formula  symmetry  theory  result
NiAuBi2  P-3m1  r2SCAN+rVV10  net magnetization 0.00 μB/atom
schafarzikite-type zinc antimonite  -  AMSET without the carriers' screening of phonons (r2SCAN's bands fitted to HSE06's, with spin-orbit coupling)  AMSET-calculated electron mobility μ_e at 900 K 1 cm² V⁻¹ s⁻¹; (S²σ)_max (n-type, T = 900 K, AMSET) 4.6 μW/(cm K²); S (AMSET, n_e = 10¹⁹ cm⁻³, T = 900 K) -539 μV K⁻¹; maximum figure of merit zT under electron doping at 900 K using an assumed lattice thermal conductivity 0.33; AMSET electron mobility along the second-best axis at 900 K 0.0 cm² V⁻¹ s⁻¹; inverse electron lifetime due to polar phonons in the impurity-free crystal at 900 K 732.9 per ps